First-principles data

At the SevenNet-0 (machine-learned potential) level, Ge6STe5 (P1) shows a bulk modulus K of 21 GPa.
Experiment gives ZnO (wurtzite, P63mc) a bulk modulus of 139.4 GPa. According to DFT-LDA, zinc oxide (F-43m) has a bulk modulus K of 163 GPa.
According to MACE-MPA-0 (machine-learned potential), SnZrSrBaO₆ (P4/nmm) has a bulk modulus K of 142 GPa.
According to optB88-vdW, TiTaC₂ (P4/mmm) has a bulk modulus K of 292 GPa.
At the SevenNet-l3i5 (machine-learned potential) level, ZnThSe₃ (Cmcm) shows a bulk modulus K of 68 GPa.
At the DFT (PBE) level, Ca2ZrTiO6 (P4/mmm) shows a bulk modulus K of 164 GPa.
According to DFT (PBEsol), B₂AlSb₃ (Imm2) has a bulk modulus K of 82 GPa.
According to PET-MAD-S 1.6 (machine-learned potential), SnK₄S₄ (P-43m) has a bulk modulus K of 20 GPa.
At the DFT (PBE) level, manganese disilicide (I4/mmm) shows a bulk modulus K of 188 GPa.
According to r2SCAN meta-GGA, IrZn (Pm-3m) has a bulk modulus K of 224 GPa.
At the SevenNet-l3i5 (machine-learned potential) level, Ga₃PAsSb (P3m1) shows a bulk modulus K of 60 GPa.
At the GFN1-xTB (tight binding) level, MoSSe (P6₃mc) (remark: doubtful: it relaxed to a cell whose proportions differ from the given one's by over 8%) shows a bulk modulus K of 49 GPa.